First-principles data

hydrogen-passivated silicon (001) surface with 2×1 periodicity, reaction AsH3(g) + H* → AsH2* + H2(g) (exchange with a surface group; the two bonds swap partners) at a surface Si atom, A = 2.36 nm² per surface cell
functional: transition-state theory on RPBE//r2SCAN+rVV10
remark: not checked against measurements
log rate (base 10, s⁻¹ per free site) with the gas at 1 Torr as the initial state, at 400 °C: -13.5
log rate (base 10, s⁻¹ per free site) with the gas at 1 Torr as the initial state, at 600 °C: -9.6
log rate (base 10, s⁻¹ per free site) with the gas at 1 Torr as the initial state, at 800 °C: -7.2
log rate (base 10, s⁻¹ per free site) with the gas at 1 Torr as the initial state, at 1000 °C: -5.5

α-cristobalite SiO2(101) with 4.9 ≡Si-OH per nm² (one OH per surface Si bearing it), etch step (*O)2(*S)SiF + H2O(g) → (*O)(*S)SiF(OH) + *OH (H2O breaking the Si-O back bond; S in place of one of the site's O neighbours), surface area of 1.63 nm² per cell
functional: transition-state theory on ωB97M-V//r2SCAN+rVV10 with a CCSD(T) cluster correction
remark: r2SCAN+rVV10 missed its lab check on barriers
lg(r/s⁻¹) per free surface site at 25 °C, starting from the gas at a pressure of 1 Torr: -21.8
lg(r/s⁻¹) per free surface site at 250 °C, starting from the gas at a pressure of 1 Torr: -11.7
lg(r/s⁻¹) per free surface site at 600 °C, starting from the gas at a pressure of 1 Torr: -6.2
log10 of the rate constant (s⁻¹) from the adsorbed state at 25 °C: -20.7
log10 of the rate constant (s⁻¹) from the adsorbed state at 250 °C: -6.8
log10 of the rate constant (s⁻¹) from the adsorbed state at 600 °C: 0.6